crystal	symmetry	system	method	calculated band gap [eV]
(110) AgLa3O6 surface	P2/m	film 6.4 angstroms in thickness	HSEsol	2.75
Sc4SiGe3O14	P1	-	M05-2X	9.70
(001) UNa4O5 surface	I4/m	film 6.9 angstroms in thickness	HSE06	3.74
(100) CuPd6As surface	I4/mmm	film 4.0 angstroms in thickness	HSE06	0.00